Computed values

r2SCAN+rVV10 run on freestanding (101)-oriented Hf0.5Zr0.5O2 thin film 8 cation layers thick, cut from the ferroelectric orthorhombic Pca2_1 phase, spontaneous polarization along c, Hf/Zr/Hf/Zr plane sequence, 2 OH⁻/37 Å² added to the + face, 2 H⁺/37 Å² to the − face (remark: not checked against measurements; it may have no barrier to the lower form; sensitive to the arrangement of H; only metastable; the k-mesh can miss a band edge) finished: bulk-referenced electron affinity (positive polarization face) = 1.36 eV, EA (bulk band edge, negative polar face) = 0.80 eV
one-shot HSE06 on r2SCAN+rVV10 orbitals and geometries run on freestanding (011)-oriented HfO2 thin film 8 cation layers thick, cut from the ferroelectric orthorhombic Pca2_1 phase, polar axis: c, biaxial strain: -3%, adsorbates per 35 Å² cell: 1 OH⁻ (positive face) + 1 H⁺ (negative face) (remark: not checked against measurements; it may have no barrier to the lower form; sensitive to the arrangement of H; only metastable; the k-mesh can miss a band edge) finished: bulk-referenced electron affinity (positive polarization face) = 1.75 eV, EA (bulk band edge, negative polar face) = 1.07 eV
r2SCAN+rVV10 run on a free-standing (011) film of 8 cation layers cut from monoclinic (P21/c) ZrO2, 1×2 cell, bare (remark: not checked against measurements; the k-mesh can miss a band edge) finished: bulk-referenced electron affinity (average of the two surfaces) = 2.15 eV